Simulation summary

| Compound | Symmetry | Theory | Bandwidth of hyperbolic dispersion [eV] | Mean imaginary part of the interband dielectric function from 800 to 2500 nm |
|---|---|---|---|---|
| BaPt2Sn2 | C2/m | r2SCAN | 0.00 | 29 |
| Au2Ca4Ge | R-3m | r2SCAN | 0.00 | 30 |
| InAuAg | P4/nmm | r2SCAN | 0.00 | 33 |
| Ca2NiIn8 | P4/mmm | r2SCAN | 0.00 | 64 |
| ZnNi2Nb | P4/mmm | r2SCAN | 0.00 | 43 |
| Zn4Pt | I4/m | r2SCAN | 0.00 | 43 |
| Sn2Ni8Ge | Immm | r2SCAN | 0.00 | 36 |
| InMgLa | Imma | r2SCAN | 0.00 | 41 |